DFT results

Q: What does DFT-PBEsol give for a neutral Co-on-Fe antisite defect (Co_{Fe}) in CoFe2Mn2 (space group I4/mmm, No. 139) (supercell of 25 atoms)?
A: The density of states within about 0.4 eV of the Fermi energy is 1.235 states/eV per atom, the electron spin polarization in an energy window around EF is 12.73 %, the net μ_spin per cell is 42.95 μB and the highest spin magnetic moment among all atomic sites is 2.541 μB.

Task: estimate the MS-PBEl result for a Fe atom occupying a Co lattice site (Fe_{Co}) in CoMg4 (space group C2/c, No. 15) (1-in-6 replacement).
Answer: density of states within about 0.4 eV of the Fermi energy 0.440 states/eV per atom, electron spin polarization in an energy window around EF -20.94 %, net μ_spin per cell 7.954 μB and highest spin magnetic moment among all atomic sites 2.336 μB

Task: estimate the DFT-r2SCAN result for a neutral Zn-on-Cd antisite (next to 1 S and 3 Se) in CdZn3S3Se (space group P3m1) (48-atom cell, from the pure elements).
Answer: defect formation energy -0.51 eV

Task: estimate the r2SCAN+rVV10 result for Zr3Fe3NiGe2 (space group P31m).
Answer: density of states within about 0.4 eV of the Fermi energy 0.639 states/eV per atom, electron spin polarization in an energy window around EF -27.12 % and highest spin magnetic moment among all atomic sites 2.844 μB

Task: estimate the DFT (LDA) result for a neutral N-on-P antisite defect (N_{P}) in B3N2P (space group C222, No. 21) (supercell of 24 atoms).
Answer: computed largest Eg near the Fermi energy 1.808 eV and computed HOMO-LUMO gap 1.808 eV

Q: What does PET-OMat-S (machine-learned potential) give for an Y atom occupying a Nb lattice site (Y_{Nb}) (6-fold site) in Nb3B2 (space group P4/mbm, No. 127) (1-in-18 replacement)?
A: The ΔE_sub is 2.20 eV.

Task: estimate the GAM result for a Te atom occupying an O lattice site (Te_{O}) in zinc-blende ZnO (1-in-16 replacement).
Answer: computed largest Eg near the Fermi energy 0.529 eV and computed HOMO-LUMO gap 0.529 eV
Experimentally, undoped ZnO (zinc blende, F-43m) has a band gap of 3.27 eV.

Task: estimate the DFT-PBEsol result for Al3TiTa11C9 (space group Cm, No. 8) (distant pair) (remark: doubtful: the reference from which the result counts may be unsound).
Answer: pair interaction energy E_int (negative values indicate attraction) 0.171 eV

Task: estimate the TASK result for a two-dimensional structure of Pt3TeS4Se (remark: doubtful).
Answer: electron affinity χ 3.57 eV

Q: What does MACE-MPA-0 (machine-learned potential) give for a Sb atom occupying a Te lattice site (Sb_{Te}) (next to 1 V and 2 Zr) in VZr3Te8 (space group R-3m, No. 166) (1-in-16 replacement) (remark: doubtful: it includes the strain energy of another functional's geometry)?
A: The ΔE_sub is 1.29 eV.

Q: What does DFT-r2SCAN give for Tl substituting for In in Ba2InReO6 (space group Fm-3m) (1 in 4)?
A: The density of states within about 0.4 eV of the Fermi energy is 0.141 states/eV per atom, the electron spin polarization in an energy window around EF is 79.71 %, the net μ_spin per cell is 6 μB and the highest spin magnetic moment among all atomic sites is 1.696 μB.

Q: What does DFT-r2SCAN give for a neutral Si monovacancy (V_{Si}) (5-fold site) in Au2GdSi2 (space group P4/nmm, No. 129) (30-atom cell, chemical potentials of the pure elements) (remark: doubtful: it includes the strain energy of another functional's geometry)?
A: The defect formation energy is 1.00 eV.